First-principles data

Crystal	System	Method	Remark	Log10 of the uptake rate on Cu(111) over that on Si2N2O (150 °C)	Log10 of the uptake rate on Cu(111) over that on Si2N2O (250 °C)	Log10 of the uptake rate on Cu(111) over that on Si2N2O (350 °C)
bare Cu(111) versus amorphous Si2N2O with 1.7 NH2, 3.4 OH and 3.4 NH per nm²	initial uptake of tetrakis(ethylmethylamido)hafnium with no inhibitor, precursor pressure of 10 Pa	transition-state theory on r²SCAN+rVV10 (no better than guessing on published processes)	this method missed its lab check on sticking probabilities; first steps on ideal surfaces, not a film's selectivity; one patch of a glass that a learned potential made; the slab has a lower form; this approach missed its lab check on selectivity; uptake on Cu(111) may be too high; uptake on Si2N2O may be too high	0.0	0.0	0.0